Calculated properties

With r²SCAN, we obtain for Ca2AsH (space group P-6m2) (at 6 GPa) a CBM effective mass of 1.31 mₑ.